Simulation summary

When the reaction Ru(tmm)(CO)3 → Ru(tmm)(CO)3* (between the inhibitors; Ru(tmm)(CO)3 = tricarbonyl(trimethylenemethane)ruthenium) at a full inhibitor layer of ethanol (bound by EtOH → C2H5O* + ½ H2; 5.7 per nm²), less one molecule per cell, on bare Ru(0001) (1.57 nm² cell) is calculated with optB88-vdW//r²SCAN+rVV10 (remark: not checked against measurements; the inhibitors move aside, over an unknown barrier), the reaction energy (from the separated reactants to the adsorbed products) is -1.34 eV.
When the reaction HfCp2Me2 → Hf(C5H5)2Me* + Me* (HfCp2Me2 = bis(cyclopentadienyl)dimethylhafnium) at a full inhibitor layer of ethanol (bound by EtOH → C2H5O* + ½ H2; 6.7 per nm²) on clean W(110) (surface cell area 1.48 nm²) is calculated with rev-vdW-DF2//r²SCAN+rVV10 (remark: not checked against measurements; a product has no bond to the surface, and might desorb; the inhibitors move aside, over an unknown barrier), the reaction energy (from the separated reactants to the adsorbed products) is 1.13 eV.
We ran r²SCAN+rVV10 on the reaction H2(g) + Cl* → H* + HCl(g) (exchange with a surface group; the two bonds swap partners) at a surface Ge atom next to Si on Cl-covered Si(001)-2×1 (2.36 nm² cell) (remark: not checked against measurements; other bonds change too) and found that its reaction energy (from the separated reactants to the separated products) is 0.54 eV, its reaction energy (from the separated reactants to the adsorbed products, before desorption) is 0.40 eV and its desorption energy of the gaseous product is 0.15 eV.
When cyclo[CH(O)CHCH2CH2CHCH]* + O* → cyclo[CH(O)CHCH2CHCHCH]* + OH* on Ir(111) is calculated with RPBE//rev-vdW-DF2 (remark: not checked against measurements), the reaction energy (each species adsorbed separately) is -0.36 eV.
We ran rev-vdW-DF2 on r²SCAN+rVV10 geometries on the reaction Si-H + H2 → Si-H + H2 of one molecule with one Si-H bond in non-crystalline SiCN hydrogenated to 39 at.% H (cell formula Si36N22C28H54) (single typical site, bond length 1.49 Å, target Si coordination: 1 H, 1 N, 2 C, leaving H coordination: 1 Si) (remark: the same calculation in r2SCAN+rVV10 missed its lab check on reaction energies; the glass is a bond-switching model; an exchange, so it measures only a rearrangement of the glass) and found that its reaction energy (from the free gas and the empty glass, with the by-product removed to the gas, negative if favourable) is 0.00 eV.
We ran RPBE//rev-vdW-DF2 on CH3CHCH3(ads) → CH3CCH3(ads) + H(ads) on CoSi(100) with mixed Co/Si termination (remark: not checked against measurements) and found that its reaction energy (each species adsorbed separately) is 0.47 eV.
When the decomposition of surface-bound HCOOH to surface-bound CHOH and oxygen adatom on Mo(111) is calculated with optB88-vdW//rev-vdW-DF2 (remark: not checked against measurements), the reaction energy (each species adsorbed separately) is -0.49 eV.
When the reaction CH3N* → CH3* + N* on Rh(111) is calculated with RPBE//rev-vdW-DF2 (remark: not checked against measurements), the reaction energy (each species adsorbed separately) is 0.57 eV.
When the reaction CCCCC* → CCCC* + C* on Si-terminated NbSi2(10-12) is calculated with r²SCAN+rVV10//rev-vdW-DF2 (remark: not checked against measurements), the reaction energy (each species adsorbed separately) is -0.55 eV.
When the reaction OH* + iPrOH → OiPr* + H2O (iPrOH = isopropanol) on amorphous SiO2 with 4.1 OH per nm² (1.45 nm² cell) is calculated with ωB97M-V//r²SCAN+rVV10 (remark: not checked against measurements; one patch of a glass that a learned potential made; the slab has a lower form), the reaction energy (from the separated reactants to the separated products) is -0.19 eV.
When the dissociation step *H2 → 2 *H on the (100) facet of TiN terminated by both N and Ti is calculated with RPBE//rev-vdW-DF2 (remark: not checked against measurements), the reaction energy (each species adsorbed separately) is 0.54 eV.
We ran r²SCAN+rVV10//rev-vdW-DF2 on Al(CH3)I2* dissociation into AlI2* and CH3* on Cu(111) (remark: this method puts whole depositions too far uphill) and found that its reaction energy (each species adsorbed separately) is 1.02 eV.
We ran r²SCAN+rVV10//rev-vdW-DF2 on Mo(OH)N* decomposition to MoON* + H* over Mo/N-terminated β-Mo2N(001) (remark: this method puts whole depositions too far uphill) and found that its reaction energy (each species adsorbed separately) is -0.18 eV.
We ran optB88-vdW//rev-vdW-DF2 on CH3OH(a) → CH3(a) + OH(a), Al3Sc(111), Al/Sc termination (remark: not checked against measurements) and found that its reaction energy (each species adsorbed separately) is -1.55 eV.
We ran r²SCAN+rVV10//rev-vdW-DF2 on the reaction MoCp2* → Mo(cyclo[CCHCHCHCH])(Cp)* + H* on Si-terminated tetragonal MoSi2(112) (remark: this method puts whole depositions too far uphill) and found that its reaction energy (each species adsorbed separately) is -1.04 eV.
When splitting of Ti(CH3)I3* into TiI3* and CH3* on Al-terminated γ-TiAl(110) is calculated with r²SCAN+rVV10//rev-vdW-DF2 (remark: this method puts whole depositions too far uphill; the slab's lower magnetic state isn't used), the reaction energy (each species adsorbed separately) is 0.28 eV.
When the reaction Ti-O + H2O → Ti-OH + H-O of one molecule with one Ti-O bond in amorphous TiO2 (lowest found in a search over such bonds) is calculated with r²SCAN+rVV10 (remark: this method missed its lab check on reaction energies; a learned potential made the glass; the search is unsure in glasses with a metal; the attacked bond doesn't fully break), the reaction energy (from the free gas and the empty glass, negative if favourable) is -0.90 eV.
We ran optB88-vdW//r²SCAN+rVV10 on the reaction tBuCOOH → O2CtBu* + H* (by O-H scission, opening one of the surface's Si-N bonds; tBuCOOH = pivalic acid) on amorphous Si3N4 with 4.3 NH2 and 4.3 NH per nm² (1.16 nm² cell) (remark: not checked against measurements; its edge-sharing tetrahedra may be unusually reactive; one patch of a glass that a learned potential made; the slab has a lower form) and found that its reaction energy (from the separated reactants to the adsorbed products) is -1.48 eV.
When the reaction In(CH3)3(g) + NH2* → NH(In(CH3)2)* + CH4(g) (exchange with a surface group; the two bonds swap partners) at a surface Ga atom on otherwise clean GaN(10-10) (a neighbouring N bears H, 1.32 nm² cell) is calculated with RPBE//r²SCAN+rVV10 (remark: not checked against measurements; other bonds change too), the reaction energy (from the separated reactants to the separated products) is -1.37 eV, the reaction energy (from the separated reactants to the adsorbed products, before desorption) is -1.30 eV and the desorption energy of the gaseous product is -0.08 eV.
When the reaction O-[C4H12NSi]* + MoO2Br2 → O-MoOBr2(O[C4H12NSi])* at a full inhibitor layer of bis(dimethylamino)dimethylsilane (bound by SiMe2(NMe2)2 + H* → SiC4H12N* + C2H7N; 1.8 per nm²), less one molecule per cell, on amorphous Al2O3 with 7.2 OH per nm² (1.11 nm² cell) is calculated with rev-vdW-DF2//r²SCAN+rVV10 (remark: not checked against measurements; one patch of a glass that a learned potential made; other bonds change too; the slab has a lower form), the reaction energy (from the separated reactants to the adsorbed products) is -0.81 eV.
We ran r²SCAN+rVV10//rev-vdW-DF2 on SiHCl* -> SiH* + Cl* on δ-Ni2Si(100) with Ni termination, in the b < a < c setting (remark: not checked against measurements) and found that its reaction energy (each species adsorbed separately) is -0.12 eV.
We ran r²SCAN+rVV10//rev-vdW-DF2 on the conversion of adsorbed CH2CN and adsorbed oxygen into adsorbed CHCN and adsorbed OH on Co(0001) (remark: not checked against measurements) and found that its reaction energy (each species adsorbed separately) is 0.14 eV.
When the reaction SiH2(g) → SiH2* (addition to dangling bonds; the Si atom bridges the two sites) at the two atoms of one dimer (bare Ge and bare Ge) on clean (001) surface of germanium with 2×1 periodicity (2.56 nm² supercell) is calculated with RPBE//r²SCAN+rVV10 (remark: not checked against measurements; a structure isn't fully relaxed), the reaction energy (from the separated reactants to the product) is -2.31 eV.
We ran rev-vdW-DF2 on the reaction of adsorbed H2O with adsorbed O to form 2 adsorbed OH on the Al/Ir-terminated (110) surface of IrAl (remark: not checked against measurements) and found that its reaction energy (each species adsorbed separately) is -0.20 eV.